Computed values

MgP2Zn2 (11-20) in #164, film 7.8 angstroms in thickness
functional: HSE06
ionization energy: 5.00 eV

F3KMn, (100)-oriented film, approximately 9 Å thick
functional: LDA
remark: not the ground state
ionization energy: 3.90 eV